DFT results

formula	system	theory	remark	result
amorphous indium gallium oxide with an atomic In:Ga ratio of 2:1	O atom (bonded to 1 In and 2 Ga; 3.03 Å from the defect) at an O vacancy (charge +2; the missing O was bonded to 2 In and 1 Ga; nearest metals Ga at 2.0 Å, In at 2.3 Å, In at 2.6 Å, Ga at 2.9 Å and Ga at 3.7 Å)	r²SCAN	such values missed their lab check; a learned potential made the glass	¹⁷O quadrupolar coupling constant C_Q 5.15 MHz; η (EFG) 0.18
amorphous gallium zinc oxide with an atomic Ga:Zn ratio of 1:2	O atom (neighbours Ga at 1.86 Å (which has 4 O), Ga at 1.89 Å (3 O), Zn at 1.91 Å (3 O); 2.85 Å from the defect) at an O vacancy with one H 3.8 Å away (charge -1; as H on metal; the missing O was bonded to 2 Ga and 1 Zn; the metals nearest to the vacant site are Zn at 1.7 Å, Ga at 1.8 Å, Zn at 2.1 Å, Zn at 2.4 Å and Zn at 2.8 Å)	HSE06 on r2SCAN geometries	such values missed their lab check; a learned potential made the glass; metals trap two of the electrons, and in HSE06 such forms are almost never as stable as charge +1	¹⁷O quadrupolar coupling constant C_Q 4.21 MHz; η (EFG) 0.72
bare GaAs(110)	Ti atom (bonded to 4 N, and to As of the surface) of intact adsorbed Ti(NMe2)4, coverage 0.74 per nm²	r2SCAN ΔSCF on r2SCAN+rVV10 geometries	its lab check passed, but had no case like this; its calibration, in a metal, may not carry over; less sure, as electrons probably drifted into a level that the hole pulls down; less sure for a transition metal in a compound	E<sub>B</sub>(Ti 2p3/2) (adsorbate-free surface E<sub>vac</sub> = 0, calibrated to one experimental line) 461.12 eV
slab model of the antipolar orthorhombic Pbca ZrO<sub>2</sub> (001) surface (free-standing, 6 cation layers)	indexed on a 10.1 × 5.3 × 5.1 Å cell, bare, doped with 2 N for O and 1 O vacancy per 53 Å² cell, dopants in the middle layers	LDA on r2SCAN+rVV10 geometries	not checked against measurements; the doped film is only metastable; includes a rearrangement of a face	energy of solution of nitrogen from NH<sub>3</sub>, releasing H<sub>2</sub>O 3.090 eV per N; absolute value of the change in the vacuum potential jump on dopant incorporation 0.70 eV